DFT results

According to EAM (force field), B2 CoFe (space group Pm3̄m) has an energy relative to the Cmmm structure of 7.65 meV/atom.
At the DFT (r2SCAN) level, RuFe (space group R3̄m) (remark: not the ground state; doubtful: it includes the strain energy of another functional's geometry) shows an energy relative to the Cmmm structure of 43.92 meV/atom.
According to revPBE, Mg3ZnO4 (space group P4/mmm) (remark: doubtful: it includes the strain energy of another functional's geometry) has an energy relative to the Cmmm structure of 0.74 meV/atom.
At the WC level, CoAg (space group R3̄m) (remark: doubtful: it includes the strain energy of another functional's geometry) shows an energy relative to the Cmmm structure of -54.32 meV/atom.